Simulation summary

| Formula | Space group | Case | Functional | Remark | Result |
|---|---|---|---|---|---|
| Cs5ClI4 | Immm | cell parameters taken from Rb5ClI4 | GGA-PBEsol | - | lowest zone-centre optic mode frequency (negative when imaginary) 10.91 1/cm; average high-frequency dielectric constant 3.108; n_avg (long-wavelength limit, mean over directions) 1.763 |
| ScRh5 | Cmmm | - | MACE-MPA-0 (machine-learned potential) | - | highest phonon frequency at q = 0 for the cell used in the calculation 227.3 1/cm |
| monoclinic Cu2SiS3 | - | shear strain of +1.8% between the [010] and [100] directions | PBEsol+D3(BJ) | - | strain energy 0.650 meV/atom; τ_shear 0.678 GPa |
| Cu2RuW | Amm2 | - | HSE | - | near-Fermi-level density of states (DOS, window half-width ≈ 0.2 eV) 0.533 states/eV per atom |
| Ga2InBAs4 | R3m | biaxially strained by -2.4% in the (0001) plane | r²SCAN | without LO-TO splitting | ω_max(Γ) 628 1/cm |
| CuGe2Sb3 | Imm2 | - | GGA-PBEsol | - | mean atomic volume 27.4 A^3/atom |
| CuAuRb2Se2 | C2/m | - | DD-r2SCANH | - | calculated lowest direct bandgap 3.168 eV |
| Au2RbNa | P4/mmm | - | r2SCAN+D3(BJ) | - | near-Fermi-level density of states (DOS, window half-width ≈ 0.2 eV) 0.096 states/eV per atom |
| Rb4SSe | P4/mmm | biaxially strained by -0.5% in the (001) plane | GAM | - | low-frequency dielectric constant 6.3 |
| La2Ir2Cu | Immm | - | r²SCAN | - | formation energy from the elements -0.62 eV per atom |
| ZrHfCa2Ge2O10 | P-1 | - | HSE | doubtful: the cell and its end members may not have kept one structure | E_mix (ref. CaHfGeO5 and CaZrGeO5, both C2/c) -0.937 meV/atom |
| C49 zirconium disilicide | - | P = 6 GPa | r²SCAN | without LO-TO splitting | ω_max(Γ) 477 1/cm |
| Mg2SiGe2 | Cm | - | PET-OMat-S (machine-learned potential) | doubtful: it relaxed to a cell whose proportions differ from the given one's by over 8%; without LO-TO splitting | ω_max(Γ) 336 1/cm |
| NaK7Se4 | P-43m | - | PET-OMAD-S (machine-learned potential) | - | mean atomic volume 35.4 A^3/atom |
| TlK2Cl3 | Immm | biaxially strained by +0.5% in the (100) plane | LDA | - | lowest zone-centre optic mode frequency (negative when imaginary) 48.54 1/cm |
| Ti6N | P-31m | - | MS2 | doubtful: it includes the strain energy of another functional's geometry | formation energy from the elements -0.59 eV per atom |